Crystal & Case & Functional & Remark & Result \\
\hline
bare cubic TaN(100), distorted & surface Ta atom (bonded to H and 5 N; 0.5 Å below the adsorbate-free surface's top heavy atom) beside reacted HBr (split into Br (on Ta) and H (on Ta)), coverage 0.65 per nm² & r2SCAN on r2SCAN+rVV10 geometries & the thin slab distorts; the surface is metastable, as it has a lower form; other products may be lower & atoms-in-molecules (AIM) charge on Ta in the ground state 2.00 e; atoms-in-molecules (AIM) charge on Ta with the core vacancy present and its charge counted 1.46 e \\
a-HfO2 between two TaN(001) contacts (4.8 extra O/nm²) & Ta atom (bonded to 6 N at 2.14 to 2.32 Å and 1 Ta at 2.75 Å; 2.3 Å into the electrode from the electrode's outer plane) in a stack & r2SCAN meta-GGA & one small model of the interface; the stack has a lower, rebuilt form & tantalum net charge from Bader partitioning of the ground-state density 1.84 e \\